Relaxed structures from a DFT study of interstitial Pd in InAlP2 (P-4m2)

They can include metastable forms and reference structures, such as a clean host or a free molecule. Learned potentials proposed many of the starting structures, and made any amorphous part.

A periodic cell (Al12In12P24Pd, charge +2), relaxed in r2SCAN with forces of up to 0.12 eV/Å left:
49
Lattice="-4.0164 -8.0328 -5.6938 4.0164 -8.0328 5.6938 -8.0328 4.0164 5.6938" pbc="T T T"
Pd -3.555 -8.046 -3.253
Al -6.055 -5.997 -2.802
P -2.013 -12.061 -1.542
P -5.969 -8.04 -1.538
P -6.006 -4.008 -1.513
P -2.02 -4.011 -1.543
P -1.969 -8.028 -1.447
In -4.003 -12.051 0.024
In -7.988 -8.039 0.025
In -8.002 -4.011 0.04
In -4.005 -4.02 0.029
In -4.004 -8.032 0.102
P -0.016 -13.931 1.59
P -3.979 -10.065 1.573
P 0.017 -10.083 1.567
P -7.971 -6.027 1.562
P -3.982 -6.001 1.583
P 0.019 -5.974 1.57
P -0.02 -2.151 1.6
P -7.98 -1.996 1.558
P -3.994 -2.011 1.557
Al -5.987 -10.038 2.837
Al -9.953 -6.084 2.819
Al -9.959 -1.95 2.815
Al -1.993 -10.053 2.877
Al -5.979 -6.017 2.867
Al -1.991 -6.017 2.877
Al -2.04 -2.051 2.893
Al -5.983 -2.015 2.857
P -5.937 -12.052 4.114
P -5.946 -8.038 4.127
P -1.962 -8.035 4.136
P 1.969 -8.04 4.103
P -5.943 0.002 4.123
P -5.981 -4.014 4.154
P -1.991 -4.035 4.186
In -7.981 -7.981 5.56
In -7.984 -0.041 5.554
In -3.956 -8.026 5.698
In 0.01 -8.04 5.719
In -7.925 -4.007 5.738
In -3.993 -4.022 5.725
P 0.028 -6.029 7.243
P -3.985 -6.031 7.257
P -3.981 -2.009 7.26
Al -5.988 -6.053 8.511
Al -1.973 -6.034 8.521
Al -5.987 -1.99 8.514
In -3.992 -3.991 11.161

A periodic cell (Al12In12P24Pd, charge +2, atomic moments summing to 1.2 μB), relaxed in r2SCAN with forces of up to 0.12 eV/Å left:
49
Lattice="-4.0164 -8.0328 -5.6938 4.0164 -8.0328 5.6938 -8.0328 4.0164 5.6938" pbc="T T T"
Pd -3.559 -8.028 -3.23
Al -6.051 -5.994 -2.805
P -2.017 -12.057 -1.55
P -5.964 -8.037 -1.541
P -1.94 -8.034 -1.464
P -6.001 -4.009 -1.515
P -2.007 -4.013 -1.548
In -4.002 -12.051 0.03
In -7.985 -8.044 0.017
In -8.005 -4.011 0.024
In -3.997 -4.018 0.026
In -3.979 -8.033 0.101
P -7.976 -6.029 1.545
P -7.977 -1.995 1.543
P -0.033 -13.948 1.563
P -3.987 -10.063 1.574
P 0.004 -10.075 1.572
P -3.982 -6.003 1.58
P 0.007 -5.983 1.574
P -0.03 -2.121 1.573
P -3.987 -2.011 1.555
Al -5.999 -10.04 2.834
Al -9.928 -6.059 2.848
Al -9.925 -1.972 2.844
Al -5.979 -2.009 2.848
Al -2.003 -10.053 2.881
Al -5.986 -6.024 2.852
Al -2 -6.021 2.882
Al -2.029 -2.047 2.894
P -5.948 -12.052 4.108
P -5.962 -8.037 4.121
P -1.971 -8.037 4.141
P 1.97 -8.037 4.101
P -5.992 -4.016 4.137
P -5.946 0.001 4.116
P -1.995 -4.034 4.184
In -7.981 -7.953 5.583
In -7.969 -0.072 5.579
In -3.969 -8.02 5.692
In 0.009 -8.039 5.715
In -3.992 -4.021 5.726
In -7.878 -4.011 5.789
P 0.023 -6.031 7.243
P -3.996 -6.031 7.254
P -3.994 -2.009 7.257
Al -5.998 -6.045 8.519
Al -1.978 -6.029 8.52
Al -5.999 -1.993 8.521
In -3.997 -4.023 11.176

A periodic cell (Al12In12P24Pd, charge +4), relaxed in r2SCAN:
49
Lattice="-4.0164 -8.0328 -5.6938 4.0164 -8.0328 5.6938 -8.0328 4.0164 5.6938" pbc="T T T"
P -3.905 -6.13 -4.085
Al -6.009 -6.098 -2.854
Al -1.974 -10.245 -2.665
Al -1.968 -5.851 -2.683
P -5.874 -4.023 -1.66
P -2.009 -8.066 -1.569
P -6.078 -8.022 -1.502
P -1.986 -3.89 -1.47
P -2.005 -12.204 -1.439
In -7.843 -4.019 -0.204
In -4.084 -8.029 0.003
In -3.993 -3.988 0.056
P -4.008 -10.061 1.537
P 0.011 -10.061 1.499
P -4.035 -6.022 1.526
P -0.037 -6.015 1.534
P -8.117 -5.964 1.571
Pd -10.05 -4.026 1.565
P -8.104 -2.059 1.559
P -4.018 -1.982 1.564
P 0.1 -1.943 1.645
Al -6.02 -9.98 2.816
Al -1.987 -10.014 2.787
Al 1.977 -6.053 2.815
Al -6.024 -5.978 2.825
Al -2.046 -6.021 2.837
Al -6.02 -2.037 2.838
Al -2.032 -1.954 2.88
P 1.859 -8.054 4.084
P -6.047 -8.002 4.094
P -2.034 -8.048 4.119
P -5.979 -4.011 4.118
P -1.981 -4.005 4.096
P -6.051 -0.021 4.114
P -6.012 -12.04 4.157
In 3.848 -8.048 5.486
In -4.052 -7.996 5.629
In -7.969 -8.085 5.692
In -0.091 -8.028 5.718
In -7.926 -4.007 5.664
In -3.97 -4.005 5.666
In -0.044 -4.046 5.72
In -7.98 0.034 5.709
In -4.093 -0.016 5.687
P -3.994 -6.022 7.238
P 0.014 -6.033 7.263
P -4.035 -2.018 7.262
Al -1.986 -6.062 8.544
Al -6.02 -6.018 8.486

A periodic cell (Al12In12P24Pd), relaxed in r2SCAN with forces of up to 0.17 eV/Å left:
49
Lattice="-4.0164 -8.0328 -5.6938 4.0164 -8.0328 5.6938 -8.0328 4.0164 5.6938" pbc="T T T"
Al -2.005 -10.063 -2.838
Al -6.075 -6.043 -2.825
P -2.006 -8.05 -1.559
P -2.003 -4.04 -1.559
P -2.019 -12.072 -1.547
P -6.024 -8.054 -1.543
P -6.027 -4.027 -1.549
In -0.028 -12.046 0.014
In -8.02 -8.05 0.022
In -4.007 -8.046 -0.003
In -0.005 -8.046 -0.005
In -8.013 -4.047 0.019
In -4.007 -4.043 -0.012
In -0.003 -4.046 -0.001
In -0.026 -0.042 0.008
P -3.985 -2.033 1.54
P -0.048 -14.077 1.601
P -4.019 -10.05 1.556
P -0.005 -10.047 1.558
P -8.027 -6.044 1.569
P -4.008 -6.041 1.552
P 0 -6.045 1.554
P -7.969 -2.012 1.602
P 0.013 -2.041 1.555
Al -2.016 -10.056 2.847
Al -2.004 -6.036 2.85
Al 2.007 -6.043 2.849
Al -10.034 -2.027 2.831
Al -1.992 -2.027 2.85
Al -6.023 -10.059 2.86
Al 1.999 -10.063 2.855
Al -6.012 -6.019 2.85
Al -5.959 -2.034 2.869
P -6.025 -12.094 4.114
P -6.023 -8.033 4.126
P -2 -8.049 4.138
P 2.002 -8.05 4.14
P -2.005 -4.032 4.15
P -6.008 -4.033 4.163
P -6.01 -0.033 4.165
In 0.001 -8.051 5.695
In -3.983 -8.022 5.703
In -4.002 -4.031 5.713
In -0.006 -4.029 5.709
Pd -6.024 -10.074 5.804
P -0.026 -6.046 7.246
P -4.026 -6.034 7.263
P -4.015 -2.024 7.259
Al -2.019 -6.079 8.549

A periodic cell (Al12In12P24Pd, charge +1, atomic moments summing to 0.6 μB), relaxed in r2SCAN with forces of up to 0.17 eV/Å left:
49
Lattice="-4.0164 -8.0328 -5.6938 4.0164 -8.0328 5.6938 -8.0328 4.0164 5.6938" pbc="T T T"
Pd -3.857 -8.043 -3.21
Al -6.049 -6.004 -2.818
P -2.056 -12.043 -1.562
P -2.053 -4.019 -1.562
P -6.007 -8.036 -1.516
P -1.987 -8.025 -1.475
P -6.034 -4.015 -1.51
In -8.033 -8.032 0.044
In -8.034 -4.013 0.039
In -4.022 -4.022 0.023
In -4.01 -8.032 0.085
P -0.031 -13.903 1.554
P -4.011 -10.064 1.576
P -0.013 -10.084 1.562
P -8.034 -6.019 1.576
P -4.017 -6.003 1.585
P -0.014 -5.976 1.563
P -0.039 -2.173 1.56
P -8.034 -2.002 1.567
P -4.019 -2.017 1.56
Al -6.022 -10.044 2.845
Al -10.041 -6.023 2.842
Al -10.036 -2 2.837
Al -6.021 -2.021 2.849
Al -2.017 -10.056 2.876
Al -6.023 -6.01 2.862
Al -2.018 -6.015 2.875
Al -2.039 -2.036 2.875
P -5.985 -12.054 4.133
P -5.975 -8.032 4.122
P -1.996 -8.036 4.145
P 1.945 -8.034 4.106
P -5.967 -0.004 4.117
P -6.024 -4.013 4.162
P -2.015 -4.026 4.183
In -8.029 -7.969 5.555
In -8.022 -0.059 5.552
In -3.996 -8.035 5.706
In -0.013 -8.043 5.72
In -4.023 -4.026 5.715
In -0.009 -4.025 5.721
In -7.984 -4.013 5.752
P -4.015 -6.032 7.256
P 0.005 -6.035 7.251
P -4.016 -2.017 7.26
Al -6.026 -6.046 8.521
Al -2.003 -6.028 8.529
Al -6.029 -1.989 8.524
In -4.036 -4.003 11.229

A periodic cell (Al12In12P24Pd, charge +3, atomic moments summing to 0.7 μB), relaxed in r2SCAN:
49
Lattice="-4.0164 -8.0328 -5.6938 4.0164 -8.0328 5.6938 -8.0328 4.0164 5.6938" pbc="T T T"
P -3.888 -6.134 -4.079
Al -5.998 -6.098 -2.86
Al -1.984 -10.187 -2.633
Al -1.964 -5.888 -2.646
P -5.892 -4.035 -1.639
P -6.061 -8.018 -1.498
P -2.001 -8.045 -1.465
P -1.975 -3.902 -1.452
P -1.985 -12.177 -1.442
In -7.926 -4.029 -0.244
In -4.077 -8.019 0.04
In -4 -3.996 0.058
P -4.001 -10.059 1.536
P 0.022 -10.074 1.533
P -8.124 -2.078 1.546
P -8.141 -5.951 1.564
P -4.044 -6.012 1.56
P -0.021 -5.996 1.565
Pd -10.059 -4.023 1.604
P -4.024 -1.987 1.569
P 0.099 -1.921 1.643
Al -6.031 -9.993 2.77
Al -1.989 -10.032 2.804
Al -6.054 -5.97 2.831
Al -6.042 -2.047 2.831
Al -2.04 -6.019 2.854
Al -2.026 -1.954 2.879
P -6.018 -12.051 4.028
P -2.022 -8.053 4.122
P 1.906 -8.05 4.082
P -6.057 -8.018 4.069
P -6.016 -4.008 4.133
P -1.979 -4 4.11
P -6.065 -0.011 4.084
In -4.063 -8.037 5.615
In -3.991 -4.003 5.649
In -7.954 -8.088 5.706
In -0.054 -8.045 5.702
In -7.946 -4.005 5.722
In -0.029 -4.042 5.715
In -7.964 0.045 5.727
In -4.104 0.006 5.661
P -4.011 -6.041 7.196
P 0.033 -6.046 7.237
P -4.044 -1.998 7.225
Al -1.996 -6.069 8.472
Al -6.004 -6.03 8.498
Al -6.038 -2.021 8.518
In -4.106 -4.03 11.156

A periodic cell (Al12In12P24Pd, charge +2), relaxed in r2SCAN with forces of up to 0.22 eV/Å left:
49
Lattice="-4.0164 -8.0328 -5.6938 4.0164 -8.0328 5.6938 -8.0328 4.0164 5.6938" pbc="T T T"
Pd -3.854 -8.049 -3.229
Al -6.074 -5.996 -2.809
P -2.049 -12.056 -1.551
P -2.054 -4.01 -1.553
P -6.004 -8.037 -1.518
P -2.018 -8.026 -1.474
P -6.032 -4.012 -1.507
In -4.028 -12.052 0.025
In -8.037 -8.034 0.045
In -8.027 -4.011 0.043
In -4.027 -4.023 0.03
In -4.026 -8.032 0.116
P -0.03 -13.91 1.589
P -4.009 -10.068 1.58
P -0.017 -10.08 1.565
P -8.022 -6.019 1.574
P -4.016 -5.999 1.591
P -0.019 -5.979 1.563
P -0.039 -2.178 1.599
P -8.024 -2 1.565
P -4.025 -2.011 1.558
Al -6.02 -10.04 2.842
Al -10.009 -6.045 2.841
Al -10.006 -1.98 2.836
Al -2.023 -10.058 2.88
Al -6.02 -6.011 2.869
Al -2.023 -6.014 2.88
Al -6.02 -2.022 2.856
Al -2.067 -2.049 2.887
P -5.966 -12.056 4.121
P -5.977 -8.034 4.123
P -2.001 -8.037 4.142
P 1.937 -8.037 4.101
P -5.97 -0.003 4.118
P -6.018 -4.014 4.159
P -2.022 -4.033 4.192
In -8.019 -7.975 5.548
In -8.019 -0.049 5.54
In -3.997 -8.032 5.706
In -0.023 -8.041 5.717
In -7.987 -4.012 5.722
In -4.028 -4.021 5.725
P 0.003 -6.031 7.244
P -4.013 -6.03 7.256
P -4.013 -2.012 7.264
Al -6.019 -6.052 8.508
Al -2.002 -6.035 8.522
Al -6.025 -1.987 8.511
In -4.026 -3.985 11.16

A periodic cell (Al12In12P24Pd, charge +2), relaxed in r2SCAN:
49
Lattice="-4.0164 -8.0328 -5.6938 4.0164 -8.0328 5.6938 -8.0328 4.0164 5.6938" pbc="T T T"
Al -6 -5.998 -2.865
P -2.008 -8.039 -1.796
P -2.029 -4.003 -1.661
P -2.036 -12.044 -1.649
P -6.062 -8.028 -1.622
P -5.963 -4.09 -1.453
In -4.009 -8.036 -0.257
In -0.064 -12.008 -0.073
In -3.914 -11.977 0.037
In -3.904 -4.058 0.016
In -8.024 -4.019 0.011
P 0.013 -2.029 1.45
P -0.02 -14.018 1.483
P -0.105 -9.942 1.534
P -0.083 -6.096 1.511
P -7.959 -6.046 1.51
P -7.989 -2.004 1.527
P -3.874 -9.926 1.627
Pd -1.973 -8.021 1.591
P -3.838 -6.115 1.596
P -3.955 -2.037 1.552
Al -10.014 -6.071 2.702
Al -10.035 -1.959 2.71
Al 1.974 -9.967 2.818
Al -5.954 -6.089 2.809
Al -5.981 -1.998 2.801
Al -1.948 -2.007 2.808
Al -6.001 -9.964 2.862
Al -1.953 -10.102 3.081
Al -1.93 -5.916 3.06
P -5.971 -12.007 4.109
P 2.003 -8.01 4.133
P -5.884 -4.033 4.053
P -6.006 -0.009 4.109
P -6.009 -7.998 4.188
P -1.943 -3.904 4.236
P -1.959 -7.998 4.305
In -7.985 -4.026 5.376
In -8.004 -12.021 5.62
In -8.068 -0.023 5.582
In -3.979 -3.991 5.738
In -4.018 -0.012 5.671
In -4.02 -7.995 5.754
In 0.087 -8.001 5.773
P -4.029 -5.987 7.272
P 0.017 -5.959 7.279
P -3.999 -1.979 7.252
Al -2.012 -5.996 8.55
Al -6.037 -2.045 8.499

A periodic cell (Al12In12P24Pd, charge +1, atomic moments summing to 0.6 μB), relaxed in r2SCAN with forces of up to 0.16 eV/Å left:
49
Lattice="-4.0164 -8.0328 -5.6938 4.0164 -8.0328 5.6938 -8.0328 4.0164 5.6938" pbc="T T T"
Pd -3.585 -8.04 -3.24
Al -6.029 -5.999 -2.815
P -2.018 -12.048 -1.553
P -2.02 -4.017 -1.551
P -5.955 -8.038 -1.539
P -1.932 -8.031 -1.452
P -6.012 -4.01 -1.509
In -3.998 -12.051 0.024
In -7.974 -8.034 0.019
In -8.015 -4.011 0.041
In -4 -4.023 0.022
In -3.972 -8.031 0.078
P -0.015 -13.919 1.56
P -3.982 -10.059 1.573
P 0.02 -10.09 1.563
P -7.984 -6.028 1.564
P -3.982 -6.006 1.581
P 0.023 -5.972 1.562
P -0.016 -2.153 1.561
P -7.993 -1.997 1.565
P -3.991 -2.017 1.558
Al -5.992 -10.043 2.84
Al -9.984 -6.05 2.831
Al -9.989 -1.979 2.834
Al -1.988 -10.055 2.873
Al -5.984 -6.014 2.861
Al -1.984 -6.018 2.87
Al -5.986 -2.017 2.852
Al -2.012 -2.042 2.874
P -5.956 -12.052 4.124
P -5.944 -8.035 4.123
P -1.964 -8.036 4.142
P 1.973 -8.034 4.105
P -5.935 -0.001 4.121
P -5.981 -4.014 4.16
P -1.984 -4.029 4.178
In -7.989 -7.983 5.566
In -7.986 -0.045 5.562
In -3.962 -8.033 5.701
In 0.015 -8.041 5.721
In -3.983 -4.025 5.72
In -7.923 -4.014 5.762
P 0.029 -6.029 7.248
P -3.987 -6.034 7.257
P -3.984 -2.009 7.254
Al -5.995 -6.047 8.524
Al -1.974 -6.028 8.527
Al -5.994 -1.987 8.523
In -4.008 -4.002 11.224

A periodic cell (Al12In12P24Pd, charge +1, atomic moments summing to 0.6 μB), relaxed in r2SCAN with forces of up to 0.17 eV/Å left:
49
Lattice="-4.0164 -8.0328 -5.6938 4.0164 -8.0328 5.6938 -8.0328 4.0164 5.6938" pbc="T T T"
Al -6.004 -6.036 -2.852
P -2.001 -12.059 -1.585
P -6.008 -8.042 -1.566
P -2.008 -8.045 -1.579
P -6.01 -4.029 -1.562
P -2.005 -4.037 -1.561
In -3.983 -12.057 -0.008
In -0.032 -12.093 -0.005
In -8.008 -8.032 -0.019
In -4.004 -8.039 -0.015
In -0.033 -8.014 -0.008
In -8.009 -4.03 -0.016
In -4.007 -4.021 -0.008
P 0.012 -14.079 1.54
P -0.013 -10.054 1.543
P -4.006 -10.045 1.537
P -8.026 -6.032 1.539
P -3.993 -6.032 1.533
P 0.012 -6.022 1.535
P -3.989 -2.015 1.542
P 0.018 -2.018 1.528
P -8.02 -2.02 1.556
Al -6.006 -10.087 2.807
Al -2.015 -10.061 2.843
Al -10.033 -6.033 2.827
Al -6.002 -6.037 2.791
Al -1.993 -6.031 2.82
Al 2.004 -6.044 2.84
Al -10.042 -2.016 2.839
Al -5.992 -1.971 2.807
Al -1.977 -2.002 2.824
Al 1.982 -10.056 2.868
P -6.009 -12.051 4.138
P -6.04 -8.062 4.1
P -1.957 -8.039 4.109
P 2.021 -8.041 4.131
P -6.043 -4.008 4.091
P -1.95 -4.021 4.103
P -6.01 -0.006 4.136
In -3.946 -8.133 5.615
Pd -5.692 -6.009 5.614
In -3.942 -3.907 5.6
In 0.029 -8.037 5.69
In -8.027 -0.003 5.677
In -8.022 4.001 5.68
P 0.031 -6.03 7.233
P -4.012 -2.008 7.246
P -3.999 -6.036 7.321
Al -1.937 -6.026 8.551

A periodic cell (Al12In12P24Pd), relaxed in r2SCAN with forces of up to 0.14 eV/Å left:
49
Lattice="-4.0164 -8.0328 -5.6938 4.0164 -8.0328 5.6938 -8.0328 4.0164 5.6938" pbc="T T T"
Al -6.019 -6.01 -2.889
P -2.042 -12.026 -1.613
P -6.036 -8.014 -1.594
P -2.036 -8.012 -1.602
P -6.035 -4.004 -1.593
P -2.013 -4 -1.602
In -0.068 -12.074 -0.043
In -4.034 -8.005 -0.034
In -0.039 -7.998 -0.043
In -8.034 -4.003 -0.034
In -4.019 -3.989 -0.048
P -0.002 -14.06 1.508
P -4.048 -10.025 1.501
P -0.072 -10.014 1.546
P -8.053 -6.002 1.512
P -4.031 -5.992 1.509
P -0.018 -5.997 1.505
P -8.036 -2 1.519
P -4.021 -1.978 1.499
P -0.015 -1.991 1.503
Al -6.045 -10.045 2.797
Al -2.067 -10.029 2.819
Al -10.06 -5.999 2.797
Al -6.04 -6.002 2.804
Al -2.025 -5.999 2.796
Al -10.048 -1.987 2.803
Al -6.021 -1.961 2.795
Al -2.018 -1.984 2.8
P -6.018 -12.032 4.102
P -6.045 -8.035 4.054
P -2.007 -8.009 4.086
P 2.007 -8.016 4.083
P -6.038 -3.973 4.071
P -2.025 -3.995 4.085
P -6.017 0.024 4.106
In 0.006 -8.009 5.637
In -0.022 -3.997 5.644
In -8.037 0.021 5.642
In -3.976 -8.057 5.656
In -4.011 -3.982 5.659
In -4.016 0.019 5.666
Pd -6.008 -6.197 5.847
P 0.02 -6.003 7.193
P -4.041 -1.983 7.212
P -3.952 -5.994 7.254
Al -6.028 -6.012 8.493
Al -1.954 -6.006 8.517
Al -6.047 -1.991 8.494
In -4.02 -4.011 11.331

A periodic cell (Al12In12P24Pd), relaxed in r2SCAN:
49
Lattice="-4.0164 -8.0328 -5.6938 4.0164 -8.0328 5.6938 -8.0328 4.0164 5.6938" pbc="T T T"
Al -2.025 -6.054 -2.867
Al -6.015 -6.038 -2.854
Al -2.038 -10.013 -2.847
Pd -4.009 -8.027 -2.845
P -2.035 -12.029 -1.569
P -6.019 -4.03 -1.558
P -2.034 -4.043 -1.581
P -6.122 -8.034 -1.499
P -1.901 -8.029 -1.484
In -4.013 -8.028 0.019
In -8.021 -4.017 -0.008
In -4.015 -4.011 -0.008
P -0.009 -13.97 1.472
P -4.016 -6.01 1.547
P -0.011 -2.097 1.48
P -8.035 -2.017 1.548
P -4.011 -2.013 1.545
P 0.009 -10.071 1.577
P -4.011 -10.047 1.551
P -8.049 -5.995 1.577
P 0.003 -5.997 1.58
Al -6.016 -10.046 2.845
Al -6.02 -6.014 2.84
Al -6.019 -2.02 2.831
Al -2.002 -1.999 2.841
Al -2.011 -10.05 2.855
Al -2.018 -6.019 2.853
Al 2.007 -6.021 2.867
P -6.011 -12.053 4.138
P -5.992 -8.027 4.118
P -2.01 -8.034 4.137
P 1.985 -8.044 4.132
P -6.016 -4.015 4.148
P -1.996 -4.008 4.141
P -6 -0.01 4.118
In -8.03 -7.962 5.604
In -8.04 -0.07 5.607
In -4.009 -8.039 5.701
In -0.01 -8.038 5.698
In -3.996 -4.016 5.684
In -0.001 -4.022 5.702
In -7.952 -4.017 5.787
In -4.084 0.005 5.78
P -4.008 -6.023 7.242
P 0.009 -6.033 7.241
P -4.022 -2.033 7.27
Al -6.011 -6.041 8.541
Al -1.997 -6.024 8.532
In -4.023 -4.018 11.345

A periodic cell (Al12In12P24Pd, charge +2), relaxed in r2SCAN:
49
Lattice="-4.0164 -8.0328 -5.6938 4.0164 -8.0328 5.6938 -8.0328 4.0164 5.6938" pbc="T T T"
Al -5.96 -6.053 -2.88
P -2.001 -4.053 -1.79
P -2.008 -12.054 -1.556
P -2.033 -8.056 -1.644
P -6.056 -4.043 -1.614
P -5.954 -7.95 -1.45
In -4.003 -4.05 -0.249
In -0.061 -8.019 -0.068
In -3.909 -7.993 0.044
In -8.03 -4.057 -0.017
In -3.923 -12.049 0.085
In -7.991 -8.037 0.051
P 0.017 -14.108 1.456
P -0.016 -10.028 1.487
P -0.102 -5.952 1.54
P -7.951 -2.057 1.516
P -0.078 -2.107 1.517
P -3.992 -10.008 1.592
P -8.01 -6.024 1.564
P -3.872 -5.939 1.631
Pd -1.965 -4.027 1.599
P -3.832 -2.13 1.601
Al -10.008 -2.084 2.705
Al -1.976 -10.046 2.837
Al -10.047 -6.09 2.81
Al 1.978 -5.979 2.823
Al -5.947 -2.104 2.816
Al -6.021 -10.043 2.861
Al -5.997 -5.981 2.868
Al -1.951 -6.114 3.084
Al -1.925 -1.928 3.069
P 1.991 -8.048 4.035
P -6.001 -12.088 4.115
P -5.965 -8.023 4.116
P -5.879 -0.046 4.057
P -1.94 -8.136 4.244
P -6.004 -4.014 4.194
P -1.953 -4.011 4.311
In -7.978 -0.038 5.381
In -7.999 -8.034 5.626
In -4 -8.064 5.71
In 0.119 -8.106 5.714
In -4.015 -4.01 5.759
P 0.068 -6.085 7.25
P -3.967 -6.05 7.228
P -4.024 -2.001 7.277
Al -6.015 -6.008 8.41
Al -1.958 -6.043 8.499
In -4.049 -4.068 11.28

A periodic cell (Al12In12P24Pd, charge +1, atomic moments summing to 0.6 μB), relaxed in r2SCAN with forces of up to 0.17 eV/Å left:
49
Lattice="-4.0164 -8.0328 -5.6938 4.0164 -8.0328 5.6938 -8.0328 4.0164 5.6938" pbc="T T T"
Al -2.045 -10.107 -2.883
Al -6.031 -6.118 -2.894
Al -2.042 -6.083 -2.863
P -2.015 -12.116 -1.601
P -6.09 -8.096 -1.582
P -2.012 -8.1 -1.595
P -2.027 -4.08 -1.571
P -6.001 -4.075 -1.462
In -4.043 -8.018 -0.135
In -0.047 -12.108 0.002
In -0.021 -8.093 -0.02
In -3.957 -4.065 0.047
In -0.03 -4.084 -0.007
In -0.019 -0.07 -0.011
In -8.06 -4.081 0.052
P -0.022 -14.124 1.528
P -0.03 -10.095 1.531
P -4.1 -9.986 1.516
P -8.07 -6.109 1.543
P -4.063 -6.111 1.545
P -0.046 -6.092 1.535
P -8.073 -2.052 1.55
P -0.041 -2.073 1.536
P -4.062 -2.025 1.542
Pd -3.636 -12.136 2.497
Al -6.1 -10.077 2.843
Al -2.021 -10.074 2.8
Al 1.976 -10.114 2.82
Al -6.078 -6.098 2.845
Al -2.046 -6.108 2.814
Al 1.967 -6.095 2.806
Al -6.075 -2.065 2.841
Al -2.05 -2.054 2.81
P -6.037 -12.119 4.117
P -6.078 -8.09 4.146
P -2.076 -8.101 4.111
P 2.015 -8.101 4.091
P -6.059 -4.081 4.111
P -2.103 -4.079 4.086
P -6.067 -0.075 4.143
In -0.053 -4.03 5.512
In -0.021 -8.148 5.551
In -4.064 -8.101 5.683
In -4.075 -4.084 5.688
In -4.061 -0.066 5.683
P -0.09 -6.215 7.212
P -4.065 -6.095 7.219
P -4.061 -2.072 7.22
Al -2.083 -6.126 8.529

A periodic cell (Al12In12P24Pd, charge +1, atomic moments summing to 0.6 μB), relaxed in r2SCAN with forces of up to 0.17 eV/Å left:
49
Lattice="-4.0164 -8.0328 -5.6938 4.0164 -8.0328 5.6938 -8.0328 4.0164 5.6938" pbc="T T T"
Al -2.023 -10.065 -2.857
Al -6.009 -6.045 -2.902
P -2.002 -12.064 -1.566
P -6.05 -8.073 -1.599
P -1.962 -8.044 -1.59
P -6.051 -4.01 -1.601
P -1.961 -4.026 -1.592
In -3.949 -8.149 -0.083
Pd -5.695 -6.04 -0.115
In -3.952 -3.921 -0.09
In -8.075 -4 -0.013
P 0.012 -14.069 1.531
P 0.016 -10.054 1.539
P -8.053 -6.039 1.538
P 0.02 -6.035 1.537
P -8.032 -2.009 1.532
P -4.022 -2.015 1.55
P 0.001 -2.015 1.532
P -4.017 -10.061 1.554
P -4.013 -6.039 1.619
Al -6.039 -10.051 2.838
Al -1.986 -10.012 2.804
Al -1.998 -2.064 2.803
Al -10.036 -2.018 2.817
Al -6.041 -2.03 2.837
Al -6.061 -6.043 2.865
Al -1.951 -6.035 2.853
P -6.035 -12.066 4.11
P -6.03 -8.055 4.131
P -2.005 -8.047 4.133
P 2.012 -8.047 4.126
P -6.021 -4.027 4.126
P -2.003 -4.027 4.136
P -6.026 -0.014 4.106
In -8.033 -8.044 5.683
In -4.021 -8.039 5.674
In 0.012 -8.039 5.673
In -8.011 -4.025 5.688
In -4.016 -4.036 5.677
In 0.014 -4.038 5.675
In -8.008 -0.013 5.683
In -4.057 -0.048 5.686
P -4.009 -6.037 7.22
P -0.001 -6.039 7.233
P -4.016 -2.035 7.232
Al -6.004 -6.024 8.516
Al -2.01 -6.039 8.517
Al -6.015 -2.023 8.534
In -4.014 -4.025 11.368

A periodic cell (Al12In12P24Pd), relaxed in r2SCAN with forces of up to 0.17 eV/Å left:
49
Lattice="-4.0164 -8.0328 -5.6938 4.0164 -8.0328 5.6938 -8.0328 4.0164 5.6938" pbc="T T T"
Al -5.92 -6.007 -2.858
P -1.964 -12.025 -1.592
P -5.964 -8.007 -1.573
P -1.963 -8.01 -1.574
P -5.96 -4.002 -1.575
P -1.961 -4.003 -1.58
In -3.953 -12.015 -0.025
In -7.984 -8.012 -0.036
In -3.962 -8.01 -0.012
In -7.982 -4.012 -0.044
In -3.959 -4.002 -0.018
P 0.072 -14.037 1.51
P -3.982 -10.019 1.528
P 0.029 -10.027 1.518
P -7.995 -6.007 1.518
P -3.981 -6.001 1.532
P 0.038 -5.993 1.527
P -7.981 -2.012 1.521
P -3.966 -1.996 1.533
P 0.052 -1.98 1.516
Al -1.97 -10.053 2.809
Al -5.988 -10.023 2.813
Al -9.996 -5.996 2.82
Al -5.99 -5.997 2.814
Al -1.97 -6.006 2.829
Al -9.984 -1.993 2.819
Al -5.978 -1.984 2.818
Al -1.95 -1.959 2.809
P -5.973 -12.03 4.098
P -1.967 -8.05 4.061
P -5.998 -8.01 4.093
P 2.066 -8.008 4.098
P -5.997 -3.992 4.108
P -1.964 -3.965 4.087
P -5.975 0.021 4.106
In -7.972 -12.029 5.651
In -4.024 -8.064 5.66
In 0.097 -8.058 5.666
In -7.992 -8.011 5.658
In -7.993 -3.989 5.679
In -3.999 -3.975 5.662
In -7.98 0.025 5.663
Pd -1.954 -6.21 5.775
P -3.979 -1.98 7.217
P -4.018 -5.996 7.25
P 0.109 -5.995 7.261
Al -6.018 -6.011 8.524
Al -1.958 -6.009 8.5
Al -5.988 -1.98 8.506
